First-principles data

Q: What does ωB97M-V/SMD//B3LYP-D4 give for the aqueous cleavage of the Al-O bond of Al(OH)2(H2O)-OSi(OH)3 (a cluster model of a silicate of Al) by acid hydrolysis with H3O⁺ (microsolvated by 3 additional H2O, c(etchant) = 1 mol/L, bond hydrolysis) (remark: this method missed its lab check; the metal has fewer neighbors than in many solids, so may react far more easily than its film; the metal may hold too few waters; ωB97M-V's barriers on metals are below measured ones; forms with a further bridge, which can be much lower, were left out)?
A: The Gibbs free energy barrier at 25 °C (largest rise from the reactants or any preceding minimum) is 40.7 kJ mol⁻¹ and the per-bond log10 TST rate (rate in s⁻¹) for 1 M etchant at T = 25 °C is 5.7.

Q: What does r2SCAN give for the point defect $\mathrm{H_{i}}$ in zinc blende ZnTe (energetically preferred configuration in each charge state) (remark: not checked against measurements)?
A: The transition level ε(+/-) measured from the VBM is 0.82 eV, the pressure dependence of the (+1/-1) level above E$_{V}$, d(E$_{T}$ − E$_{V}$)/dP is -42 meV/GPa and the rate of change with pressure of E$_{C}$ − E$_{T}$ for the (+1/-1) level is 143 meV/GPa.

Q: What does HSE06 ΔSCF on r2SCAN+rVV10 geometries give for a Hf atom (in C6H19HfN4; bonded to 3 N, and to 2 O of the surface) of the adsorbed product of the step O-Hf(NEtMe)3* + N2H4 → O-Hf(NEtMe)2(NHNH2)* + HNEtMe (earlier: Hf(NEtMe)4 binds at O-H and loses NEtMe as HNEtMe) on silanol-terminated SiO$_{2}$ (α-cristobalite, (101) face) with 4.9 single ≡Si–OH sites per nm² (surface concentration Γ = 0.61 nm⁻²) (remark: its lab check passed, but had no case like this; its calibration, in a metal, may not carry over; the product may have lower forms; less sure for a transition metal in a compound)?
A: The Hf 4f7/2 XPS binding energy referred to the vacuum level of the surface before adsorption and calibrated to a single measured peak is 21.16 eV.

Q: What does HSE06 (relaxed in HSE06) give for one Cl atom replacing one O atom in amorphous In-Ga oxide (In:Ga atomic ratio 1:1) (site: O, original coordination: 2 Ga (1.84, 1.84 Å) + 1 In (2.18 Å), Fermi level: CBM, reference states: ½Cl$_{2}$ and ½O$_{2}$) (remark: a learned potential made the glass; not checked against measurements; one site in one model)?
A: The formation energy of the defect in the +1 charge state is 2.25 eV.

Q: What does r2SCAN give for interstitial H in amorphous InGaZnO4 (cooled at 3 K/ps) (mean over sites, Fermi level at the conduction band minimum, against ½H2) (remark: a learned potential made the glass; not checked against measurements)?
A: The formation energy of the defect in the +1 charge state is -0.86 eV and the defect formation energy for q = -1, with only the hydride counted at q = -1 is 1.32 eV.

Task: estimate the r2SCAN result for the point defect $\mathrm{N_{i}}$ in alpha-Al$_{2}$O$_{3}$ (energetically preferred configuration in each charge state) (remark: not checked against measurements).
Answer: relaxation volume in charge state 0 10.8 Å3

Q: What does scalar-relativistic r2SCAN give for a pair of neutral Ge and Lu atoms in vacuum (lowest-lying state found, rV(r)/(Z_1Z_2) in atomic units) (remark: not checked against measurements)?
A: The φ(r = 0.35 Å) is 0.0851, the φ(r = 0.4 Å) is 0.0656, the φ(r = 0.45 Å) is 0.0516, the φ(r = 0.5 Å) is 0.0411, the φ(r = 0.6 Å) is 0.0264 and the φ(r = 0.7 Å) is 0.0169.

Task: estimate the r2SCAN result for tetragonal (P42/nmc) Hf0.5Zr0.5O2 with Y on 6.25% of the cation sites and compensating vacancies on 1.56% of the O sites (stress-free, one quasi-random Hf15Zr15Y2O63 cell) (remark: not checked against measurements).
Answer: orientationally averaged ε$_{∞}$ 4.85

Task: estimate the ωB97M-V//ωB97X-D3(BJ) result for the splitting of a free SOBr molecule into neutral SO and Br fragments (remark: not checked against measurements).
Answer: bond strength (BDE, 0 K) 1.73 eV

Task: estimate the r2SCAN on r2SCAN+rVV10 geometries result for a free-standing (001) film of 8 cation layers cut from polar orthorhombic (Pca21) Hf0.5Zr0.5O2 (polar axis c, Hf and Zr in alternate planes, with 1 × (F⁻ added on the positive face and O replaced by F on the negative face) per 26 Å² cell) (remark: not checked against measurements; rough, as the bare film leaves this phase).
Answer: reaction energy per pair of surface charges added to the bare film, consuming HF and releasing H$_{2}$O (negative = favorable) -2.027 eV

Q: What does r2SCAN+rVV10 on rev-vdW-DF2 geometries give for an ordered monolayer of the phosphonic acid C8H19O3P (R-PO(OH)2 → RPO3* + H2, R = octyl) on clean Mo(110) single-crystal surface (molecules packed at 3.58 per nm², 1 to a cell) (remark: not checked against measurements)?
A: The reaction energy per molecule relative to the uncoated surface and gas-phase molecules (negative = favorable) is -4.13 eV and the substrate work function before coating is 4.76 eV.

Q: What does ωB97M-V/SMD//B3LYP-D4 give for the second intermediate in the aqueous cleavage of the Si-Ge bond of Si(GeH3)3-GeH3 (a cluster model of SiGe) by F⁻ (3 further explicit waters, etchant at 1 mol/L, associative path; at this point: with the bond broken and a new group on the center)?
A: The bond order (Wiberg) of the Si–Ge linkage to the departing fragment is 0.06, the partial charge on the central Si from IAO population analysis is 0.62 e, the IAO charge on the leaving Ge is -0.32 e and the Si-F Wiberg bond order (new bond) is 0.53.